Calculated properties

1. monoclinic zirconium(IV) oxide [P2_1/c], nickel at the zirconium position, μ_tot(q = -2) = 2 μB, μ_tot(q = -3) = 1 μB: DFT (r2SCAN) (remark: one charge would lose its carrier to a band; such values missed their lab check) Franck–Condon shift d_FC in charge state -2, from the geometry of charge state -3 1.51 eV
2. ordered AlSb0.5As0.5 [P-4m2], potassium at the aluminum position, ordered alloy: r2SCAN+rVV10 with HSE06 band edges (remark: unreliable, as a larger cell changes the relaxation energy greatly) structural relaxation energy after a defect of charge -1 captures a hole 0.19 eV, average phonon energy for hole capture in charge state -1 19 meV
3. 4H-carborundum, complex of boron at the carbon position and magnesium at the silicon position, kk configuration on the C and Si sublattices, M = 2 μ_B (q = +1) and 1 μ_B (q = 0), metastable structure at q = 0: DD-r2SCAN (remark: one charge is never the lowest (negative U); such values missed their lab check) Franck–Condon shift d_FC in charge state +1, from the geometry of charge state 0 0.39 eV, Huang–Rhys factor S for relaxation in charge state +1 from the geometry of charge state 0 6.9, accepting-mode phonon energy ħΩ for charge state +1, along the +1/0 configuration coordinate 49 meV, Franck–Condon shift d_FC in charge state 0, from the geometry of charge state +1 0.36 eV, Huang–Rhys factor S for relaxation in charge state 0 from the geometry of charge state +1 6.5, accepting-mode phonon energy ħΩ for charge state 0, along the +1/0 configuration coordinate 48 meV
4. zirconium(IV) silicate [I4_1/amd], vacancy on the oxygen sublattice, μ_tot(q = +1) = 1 μB, μ_tot(q = 0) = 0 μB: hybrid DFT (HSE06) (remark: one charge is never the lowest (negative U); such values missed their lab check) Franck–Condon shift d_FC in charge state +1, from the geometry of charge state 0 1.39 eV, Huang–Rhys factor S for relaxation in charge state +1 from the geometry of charge state 0 33, accepting-mode phonon energy ħΩ for charge state +1, along the +1/0 configuration coordinate 37 meV, Franck–Condon shift d_FC in charge state 0, from the geometry of charge state +1 1.37 eV, Huang–Rhys factor S for relaxation in charge state 0 from the geometry of charge state +1 31, accepting-mode phonon energy ħΩ for charge state 0, along the +1/0 configuration coordinate 39 meV
5. carbon [Fd-3m], silicon-vacancy complex, μ_tot(q = -1) = 1 μB, μ_tot(q = -2) = 0 μB: DD-r2SCAN (remark: such values missed their lab check) Franck–Condon shift d_FC in charge state -1, from the geometry of charge state -2 0.08 eV, Huang–Rhys factor S for relaxation in charge state -1 from the geometry of charge state -2 0.84, accepting-mode phonon energy ħΩ for charge state -1, along the -1/-2 configuration coordinate 99 meV, Franck–Condon shift d_FC in charge state -2, from the geometry of charge state -1 0.09 eV, Huang–Rhys factor S for relaxation in charge state -2 from the geometry of charge state -1 0.84, accepting-mode phonon energy ħΩ for charge state -2, along the -1/-2 configuration coordinate 102 meV
6. monoclinic hafnium(IV) oxide [P2_1/c], complex of tin at the hafnium position and tantalum at the hafnium position, μ_tot(q = -2) = 1 μB, μ_tot(q = -3) = 2 μB: DFT (r2SCAN) (remark: the pair isn't bound at some charges; one charge would lose its carrier to a band; such values missed their lab check) Franck–Condon shift d_FC in charge state -2, from the geometry of charge state -3 0.72 eV, Huang–Rhys factor S for relaxation in charge state -2 from the geometry of charge state -3 16, accepting-mode phonon energy ħΩ for charge state -2, along the -2/-3 configuration coordinate 36 meV, accepting-mode phonon energy ħΩ for charge state -3, along the -2/-3 configuration coordinate 33 meV
7. anatase titanium(IV) oxide [I4_1/amd], nitrogen at the oxygen position, net spin moment: 2 μB for charge +3, 1 μB for charge +2, metastable defect configuration for charge +3: DFT (r2SCAN) (remark: one charge is never the lowest (negative U); a lower electronic state was found; from an extrapolated curve; such values missed their lab check) Franck–Condon shift d_FC in charge state +3, from the geometry of charge state +2 1.23 eV
8. c-diindium trioxide, tellurium at the oxygen position, μ_tot(q = +2) = 0 μB, μ_tot(q = +1) = 1 μB: DFT (r2SCAN) (remark: one charge is never the lowest (negative U); such values missed their lab check) Franck–Condon shift d_FC in charge state +2, from the geometry of charge state +1 1.07 eV, Huang–Rhys factor S for relaxation in charge state +2 from the geometry of charge state +1 38, accepting-mode phonon energy ħΩ for charge state +2, along the +2/+1 configuration coordinate 25 meV, accepting-mode phonon energy ħΩ for charge state +1, along the +2/+1 configuration coordinate 19 meV
9. 2H-aluminium nitride, osmium at the aluminum position, μ_tot(q = -2) = 3 μB, μ_tot(q = -3) = 2 μB: hybrid DFT (HSE06) (remark: such values missed their lab check) Franck–Condon shift d_FC in charge state -2, from the geometry of charge state -3 0.90 eV, Huang–Rhys factor S for relaxation in charge state -2 from the geometry of charge state -3 38, accepting-mode phonon energy ħΩ for charge state -2, along the -2/-3 configuration coordinate 20 meV, Franck–Condon shift d_FC in charge state -3, from the geometry of charge state -2 0.95 eV, Huang–Rhys factor S for relaxation in charge state -3 from the geometry of charge state -2 33, accepting-mode phonon energy ħΩ for charge state -3, along the -2/-3 configuration coordinate 24 meV
10. α-quartz germanium(IV) oxide [P3_121], vacancy on the germanium sublattice, μ_tot(q = -3) = 1 μB, μ_tot(q = -4) = 0 μB: hybrid DFT (HSE06) (remark: one charge is never the lowest (negative U); an unsure charge correction; from an extrapolated curve; such values missed their lab check) Franck–Condon shift d_FC in charge state -3, from the geometry of charge state -4 2.37 eV
11. MgO [Fm-3m], Os on Mg's site, net spin 0 μB at charge 0 and 1 μB at charge -1: DD-r2SCAN (remark: from an extrapolated curve; such values missed their lab check) Franck–Condon shift d_FC in charge state -1, from the geometry of charge state 0 1.97 eV, Huang–Rhys factor S for relaxation in charge state -1 from the geometry of charge state 0 33
12. wurtzite gallium mononitride [P6_3mc], complex of a vacancy on the gallium sublattice and an interstitial fluorine atom, μ_tot(q = 0) = 2 μB, μ_tot(q = -1) = 1 μB: hybrid DFT (HSE06) (remark: the same atoms are lower as another defect; the spin is unsure; such values missed their lab check) Franck–Condon shift d_FC in charge state 0, from the geometry of charge state -1 0.52 eV, Huang–Rhys factor S for relaxation in charge state 0 from the geometry of charge state -1 13, accepting-mode phonon energy ħΩ for charge state 0, along the 0/-1 configuration coordinate 32 meV, Franck–Condon shift d_FC in charge state -1, from the geometry of charge state 0 0.59 eV, Huang–Rhys factor S for relaxation in charge state -1 from the geometry of charge state 0 14, accepting-mode phonon energy ħΩ for charge state -1, along the 0/-1 configuration coordinate 35 meV
13. ordered Hf0.5Zr0.5O2 [Pc], complex of lanthanum at the zirconium position and a vacancy on the oxygen sublattice, O position, neighbour shell 1 Hf + 2 Zr averaging 2.11 Å, spin moment 1 μB at q = +2, 0 μB at q = +1: DD-r2SCAN (remark: from an extrapolated curve; such values missed their lab check) Franck–Condon shift d_FC in charge state +2, from the geometry of charge state +1 1.14 eV, Huang–Rhys factor S for relaxation in charge state +2 from the geometry of charge state +1 33
14. sapphire (aluminum(III) oxide), complex of silicon at the aluminum position and an interstitial hydrogen atom, net spin moment: 1 μB for charge -1, 0 μB for charge -2, metastable defect configuration for charge -2: hybrid DFT (HSE06) (remark: such values missed their lab check) Franck–Condon shift d_FC in charge state -1, from the geometry of charge state -2 1.73 eV, Huang–Rhys factor S for relaxation in charge state -1 from the geometry of charge state -2 24, accepting-mode phonon energy ħΩ for charge state -1, along the -1/-2 configuration coordinate 67 meV, Franck–Condon shift d_FC in charge state -2, from the geometry of charge state -1 1.69 eV, Huang–Rhys factor S for relaxation in charge state -2 from the geometry of charge state -1 24, accepting-mode phonon energy ħΩ for charge state -2, along the -1/-2 configuration coordinate 65 meV
15. diamond cubic Si [Fd-3m], Se on Si's site next to Sn on Si's site, net spin 1 μB at charge +1 and 0 μB at charge 0: hybrid DFT (HSE06) (remark: such values missed their lab check) Franck–Condon shift d_FC in charge state +1, from the geometry of charge state 0 0.02 eV, Huang–Rhys factor S for relaxation in charge state +1 from the geometry of charge state 0 0.60, accepting-mode phonon energy ħΩ for charge state +1, along the +1/0 configuration coordinate 30 meV, Franck–Condon shift d_FC in charge state 0, from the geometry of charge state +1 0.02 eV, Huang–Rhys factor S for relaxation in charge state 0 from the geometry of charge state +1 0.58, accepting-mode phonon energy ħΩ for charge state 0, along the +1/0 configuration coordinate 30 meV
16. zinc-blende GaAs [F-43m], O on As's site, net spin 0 μB at charge +1 and 1 μB at charge 0: DFT (r2SCAN) (remark: one charge is never the lowest (negative U); such values missed their lab check) Franck–Condon shift d_FC in charge state +1, from the geometry of charge state 0 0.38 eV, Huang–Rhys factor S for relaxation in charge state +1 from the geometry of charge state 0 28, accepting-mode phonon energy ħΩ for charge state +1, along the +1/0 configuration coordinate 13 meV, Franck–Condon shift d_FC in charge state 0, from the geometry of charge state +1 0.27 eV, Huang–Rhys factor S for relaxation in charge state 0 from the geometry of charge state +1 20, accepting-mode phonon energy ħΩ for charge state 0, along the +1/0 configuration coordinate 13 meV
17. beta-gallium sesquioxide [C2/m], complex of calcium at the gallium position and a vacancy on the oxygen sublattice, mean bond lengths 1.91 Å to the 3 Ga neighbours of the O site and 2.00 Å to the 6 O neighbours of the Ga site, net magnetization 0 μB at charge +1 and 1 μB at charge 0: DD-r2SCAN (remark: one charge is never the lowest (negative U); such values missed their lab check) Franck–Condon shift d_FC in charge state +1, from the geometry of charge state 0 2.11 eV
18. cubic yttrium sesquioxide [Ia-3], nitrogen at the oxygen position, μ_tot(q = +3) = 2 μB, μ_tot(q = +2) = 1 μB: DD-r2SCAN (remark: it has rearranged away from the named sites; one charge is never the lowest (negative U); such values missed their lab check) Franck–Condon shift d_FC in charge state +3, from the geometry of charge state +2 1.40 eV, Huang–Rhys factor S for relaxation in charge state +3 from the geometry of charge state +2 32, accepting-mode phonon energy ħΩ for charge state +3, along the +3/+2 configuration coordinate 40 meV, Franck–Condon shift d_FC in charge state +2, from the geometry of charge state +3 1.39 eV, Huang–Rhys factor S for relaxation in charge state +2 from the geometry of charge state +3 33, accepting-mode phonon energy ħΩ for charge state +2, along the +3/+2 configuration coordinate 38 meV
19. hafnium(IV) silicate [I4_1/amd], titanium at the hafnium position, μ_tot(q = 0) = 0 μB, μ_tot(q = -1) = 1 μB: HISS (remark: such values missed their lab check) Franck–Condon shift d_FC in charge state 0, from the geometry of charge state -1 1.04 eV, Huang–Rhys factor S for relaxation in charge state 0 from the geometry of charge state -1 18, accepting-mode phonon energy ħΩ for charge state 0, along the 0/-1 configuration coordinate 51 meV, Franck–Condon shift d_FC in charge state -1, from the geometry of charge state 0 1.06 eV, Huang–Rhys factor S for relaxation in charge state -1 from the geometry of charge state 0 18, accepting-mode phonon energy ħΩ for charge state -1, along the 0/-1 configuration coordinate 50 meV
20. beta-trisilicon tetranitride [P6_3/m], complex of hafnium at the silicon position and magnesium at the silicon position, μ_tot(q = 0) = 0 μB, μ_tot(q = -1) = 1 μB: hybrid DFT (HSE06) (remark: from an extrapolated curve; such values missed their lab check) Franck–Condon shift d_FC in charge state 0, from the geometry of charge state -1 1.59 eV
21. 2H-WSe2 [P63/mmc], interstitial H, net spin 0 μB at charge +1 and 1 μB at charge 0: hybrid DFT (HSE06) (remark: such values missed their lab check) Franck–Condon shift d_FC in charge state +1, from the geometry of charge state 0 0.39 eV, Huang–Rhys factor S for relaxation in charge state +1 from the geometry of charge state 0 23, accepting-mode phonon energy ħΩ for charge state +1, along the +1/0 configuration coordinate 17 meV, accepting-mode phonon energy ħΩ for charge state 0, along the +1/0 configuration coordinate 12 meV, photoluminescence linewidth at 0 K for recombination of a valence-band hole with the defect in charge state 0 0.17 eV
22. InGaZnO4 [P2/m], N on O's site next to Sn on In's site, with its cations ordered, on the In site with 6 O neighbours at a mean 2.19 Å and the O site with 1 Ga + 3 In neighbours at a mean 2.15 Å, net spin 1 μB at charge +3 and 2 μB at charge +2, in a metastable form at charge +2: DD-r2SCAN (remark: it has rearranged away from the named sites; one charge is never the lowest (negative U); the pair isn't bound at some charges; from an extrapolated curve; such values missed their lab check) Franck–Condon shift d_FC in charge state +2, from the geometry of charge state +3 1.21 eV
23. cubic gallium monophosphide, lithium at the gallium position, μ_tot(q = -1) = 1 μB, μ_tot(q = -2) = 0 μB: DFT (r2SCAN) (remark: depends on the cell's size; such values missed their lab check) Franck–Condon shift d_FC in charge state -1, from the geometry of charge state -2 0.05 eV, Huang–Rhys factor S for relaxation in charge state -1 from the geometry of charge state -2 2.3, accepting-mode phonon energy ħΩ for charge state -1, along the -1/-2 configuration coordinate 17 meV, Franck–Condon shift d_FC in charge state -2, from the geometry of charge state -1 0.08 eV, Huang–Rhys factor S for relaxation in charge state -2 from the geometry of charge state -1 2.9, accepting-mode phonon energy ħΩ for charge state -2, along the -1/-2 configuration coordinate 22 meV
24. tetragonal rutile tin(IV) oxide, rhodium at the tin position, μ_tot(q = +1) = 2 μB, μ_tot(q = 0) = 1 μB: DFT (r2SCAN) (remark: such values missed their lab check) Franck–Condon shift d_FC in charge state +1, from the geometry of charge state 0 0.55 eV, Huang–Rhys factor S for relaxation in charge state +1 from the geometry of charge state 0 10, accepting-mode phonon energy ħΩ for charge state +1, along the +1/0 configuration coordinate 42 meV, Franck–Condon shift d_FC in charge state 0, from the geometry of charge state +1 0.57 eV, Huang–Rhys factor S for relaxation in charge state 0 from the geometry of charge state +1 10, accepting-mode phonon energy ħΩ for charge state 0, along the +1/0 configuration coordinate 43 meV
25. sinoite (disilicon dinitride oxide), germanium at the silicon position, μ_tot(q = 0) = 0 μB, μ_tot(q = -1) = 1 μB: HISS (remark: one charge is never the lowest (negative U); from an extrapolated curve; such values missed their lab check) Franck–Condon shift d_FC in charge state -1, from the geometry of charge state 0 2.26 eV, Huang–Rhys factor S for relaxation in charge state -1 from the geometry of charge state 0 53
26. tetragonal strontium titanium trioxide [I4/mcm], palladium at the titanium position, μ_tot(q = -1) = 1 μB, μ_tot(q = -2) = 2 μB: hybrid DFT (HSE06) (remark: depends on the cell's size; may include a distortion of the host itself; such values missed their lab check) Franck–Condon shift d_FC in charge state -1, from the geometry of charge state -2 1.17 eV, Huang–Rhys factor S for relaxation in charge state -1 from the geometry of charge state -2 26, accepting-mode phonon energy ħΩ for charge state -1, along the -1/-2 configuration coordinate 38 meV, Franck–Condon shift d_FC in charge state -2, from the geometry of charge state -1 1.23 eV, Huang–Rhys factor S for relaxation in charge state -2 from the geometry of charge state -1 27, accepting-mode phonon energy ħΩ for charge state -2, along the -1/-2 configuration coordinate 39 meV
27. monoclinic diarsenic tritelluride, manganese at the arsenic position, 4i site, CN = 6 (Te), mean d = 2.88 Å: r2SCAN+rVV10 with HSE06 band edges (remark: a charge may not be stable; unreliable, as a larger cell changes the relaxation energy greatly; this method missed its lab check on levels) structural relaxation energy after a defect of charge -1 captures a hole 0.22 eV, average phonon energy for hole capture in charge state -1 10 meV
28. α-quartz silicon(IV) oxide [P3_221], complex of arsenic at the silicon position and zirconium at the silicon position, μ_tot(q = 0) = 1 μB, μ_tot(q = -1) = 0 μB: hybrid DFT (HSE06) (remark: one charge is never the lowest (negative U); such values missed their lab check) Franck–Condon shift d_FC in charge state 0, from the geometry of charge state -1 1.75 eV, Huang–Rhys factor S for relaxation in charge state 0 from the geometry of charge state -1 76, accepting-mode phonon energy ħΩ for charge state 0, along the 0/-1 configuration coordinate 19 meV, Franck–Condon shift d_FC in charge state -1, from the geometry of charge state 0 2.10 eV, Huang–Rhys factor S for relaxation in charge state -1 from the geometry of charge state 0 84, accepting-mode phonon energy ħΩ for charge state -1, along the 0/-1 configuration coordinate 22 meV